Calculated properties

Q: What does r2SCAN give for GaInN₄Sc₂ (R3m) (+0.8% strain applied along the [0001] axis)?
A: The volume is 11 Å³/atom.

Q: What does PET-OMat-S (machine-learned potential) give for PdV (P4/nmm)?
A: The bulk modulus is 179 GPa.

Task: estimate the PBEsol result for LaCo2Ga2 (I4/mmm).
Answer: formation energy -0.4 eV/atom

Task: estimate the PBEsol result for ScTa₂Zn₆ (P6/mmm).
Answer: density of states within about 0.2 eV of the Fermi level 0.588 states/eV per atom, shear modulus (Hill average) 86.47 GPa, Young's modulus (Hill average) 213.8 GPa, elastic constant C11 254.8 GPa, elastic constant C12 74.91 GPa and elastic constant C13 81.60 GPa